Calculated properties

With r2SCAN ΔSCF on r2SCAN+rVV10 geometries, we obtain for a C atom (bonded to 2 H and 2 C) of intact adsorbed (3-aminopropyl)triethoxysilane on Ru(0001), with a full layer of H in fcc hollows (coverage 0.63 per nm²) (remark: not checked against measurements; at best metastable, as a reacted form is lower; the hole is probably overscreened in this small cell) a core-level C 1s binding-energy shift (relative to C bonded to 2 H and 2 C in gaseous APTES, after adding the adsorbate-free surface's work function) of 0.07 eV and a final-state (screening) part of the C 1s shift (relative to C bonded to 2 H and 2 C in gaseous APTES, after adding the adsorbate-free surface's work function) of -1.34 eV.